gas-phase ligand-exchange intermediate (reactants WOF4 + TiCl4, products WOClF3 + TiCl3F), S = 0, new bonds formed and old bonds not yet broken by ωB97X-D3(BJ) -> d(W–F) for the bond broken by the reaction 1.94 angstrom, W–F Mayer BO (bond cleaved in the reaction) 0.65, d(Ti–Cl) for the bond broken by the reaction 2.30 angstrom, Ti–Cl Mayer BO (bond cleaved in the reaction) 0.84, W–Cl distance (bond formed in the reaction) 2.72 angstrom, Mayer bond order (MBO) of the W–Cl bond created during the reaction 0.29
WHF5 + BH3 → WH2F4 + BH2F TS (ligand exchange, gas phase), step 2 of 2 on the singlet surface by ωB97X-V -> d(W–F) for the bond broken by the reaction 2.56 angstrom, W–F Mayer BO (bond cleaved in the reaction) 0.13, d(B–H) for the bond broken by the reaction 1.81 angstrom, B–H Mayer BO (bond cleaved in the reaction) 0.14, W–H distance (bond formed in the reaction) 1.72 angstrom, Mayer bond order (MBO) of the W–H bond created during the reaction 0.80
the gas-phase ligand exchange WOF4 + Al(CH3)2Cl → WOClF3 + Al(CH3)2F by ωB97X-D3(BJ) -> bond length r(W–F) (reactant 1, reacting bond) 1.85 angstrom, Mayer bond order of the first reactant's reacting tungsten–fluorine bond 1.02, Hirshfeld charge of W in the first reactant 1.01 e, Al–Cl bond length (reacting bond, second reactant) 2.11 angstrom, Mayer bond order (MBO) of the reactive Al–Cl bond in the second reactant 1.14, net atomic charge of Al in the second reactant from Hirshfeld analysis 0.58 e